First-principles data

Within PBE, HgSnCO (R3m) (+1.8% shear deformation between [1-100] and [0001]) (remark: doubtful) is found to have a longest distance from Hg to its first shell of neighbours of 2.468 Å.
Ba2Pd7Hg3O14 (C2/m) ([001] axis strained uniaxially by +1.2%) was studied in PBE, where its longest distance from Hg to its first shell of neighbours equals 2.414 Å and its mean transverse strain equals -0.622 %.
HgZn3Te4 (Amm2) ([010] axis strained uniaxially by -2%) was studied in PBEsol, where its longest distance from Hg to its first shell of neighbours equals 2.769 Å and its mean transverse strain equals 0.604 %.
Cd5Hg3Te8 (Pm) ((010) biaxial strain, ε = -3%) was studied in LDA, where its longest distance from Hg to its first shell of neighbours equals 2.791 Å and its strain normal to the (010) plane equals 3.512 %.
Pb6HgZnSe8 (P2/m) ((001) biaxial strain, ε = +2.4%) was studied in PBE, where its longest distance from Hg to its first shell of neighbours equals 2.518 Å and its strain normal to the (001) plane equals -1.445 %.
Within r²SCAN, MgZnHgTe3 (Imm2) ((001) biaxial strain, ε = -2%) is found to have a longest distance from Hg to its first shell of neighbours of 2.827 Å and a strain normal to the (001) plane of 2.486 %.
H2HgSnO4 (Pmc2_1) was studied in r²SCAN, where its longest distance from Hg to its first shell of neighbours equals 2.665 Å.
PdHg2Zn (Pmm2) ((001) biaxial strain, ε = -1.5%) was studied in PBEsol, where its longest distance from Hg to its first shell of neighbours equals 3.141 Å and its strain normal to the (001) plane equals 2.189 %.
Within PBEsol, Li2HgGeO4 (C222_1) ([010] axis strained uniaxially by +3%) is found to have a longest distance from Hg to its first shell of neighbours of 2.290 Å and a mean transverse strain of -0.981 %.
CsYHgSe3 (Cmcm) ((001) biaxial strain, ε = +1%) was studied in r²SCAN, where its longest distance from Hg to its first shell of neighbours equals 2.761 Å and its strain normal to the (001) plane equals -0.276 %.
CdHgBe3Se5 (Imm2) ([100] axis strained uniaxially by -2.4%) was studied in PBE, where its longest distance from Hg to its first shell of neighbours equals 2.667 Å and its mean transverse strain equals 0.589 %.
Cd2Hg2STe3 (Pm) ((100) biaxial strain, ε = +1.2%) was studied in PBEsol, where its longest distance from Hg to its first shell of neighbours equals 2.855 Å and its strain normal to the (100) plane equals -1.757 %.
BaHg2Si2Se7 (Pc) (+3% biaxial strain in the (001) plane) was studied in PBEsol (remark: doubtful), where its longest distance from Hg to its first shell of neighbours equals 2.700 Å.
Within PBE, NiAg2Hg (C2/m) ((100) biaxial strain, ε = +1.6%) is found to have a longest distance from Hg to its first shell of neighbours of 3.032 Å and a strain normal to the (100) plane of -1.909 %.
KHg2 (Imma) ([100] axis strained uniaxially by +1.2%) was studied in PBE, where its longest distance from Hg to its first shell of neighbours equals 3.247 Å and its mean transverse strain equals -0.439 %.
Within PBE, CsK3Hg4Sb4 (P2/m) ([100] axis strained uniaxially by +3%) is found to have a longest distance from Hg to its first shell of neighbours of 2.876 Å and a mean transverse strain of -0.859 %.
CdHgZn2S4 (Cm) (under 1.5 GPa) was studied in r²SCAN, where its longest distance from Hg to its first shell of neighbours equals 2.534 Å and its change in volume equals -2.155 %.
Within PBEsol, Cd3HgS2Se2 (Pmm2) ((100) biaxial strain, ε = -0.75%) is found to have a longest distance from Hg to its first shell of neighbours of 2.642 Å and a strain normal to the (100) plane of 0.779 %.